First-principles data

O vacancy decorated with 2 H near the interface of amorphous SiO2 on amorphous InGaZnO4 (model no. 2), depth in a-SiO2 = 5.7 Å, relative to interface 2 | HSE06 (remark: one site in one model; includes a wider rearrangement of the stack; the passivant doesn't stay bonded at the defect; an unsure charge correction; its depth differs with its charge; not checked against measurements) | binding energy (positive if bound) relative to 2 separate atoms of interstitial H 5.0 Å into the amorphous SiO2 (Fermi level at the VBM of amorphous InGaZnO4): -0.42 eV | binding energy (positive if bound) relative to 2 separate atoms of interstitial H 5.0 Å into the amorphous SiO2 (Fermi level at mid-gap of amorphous InGaZnO4): -0.42 eV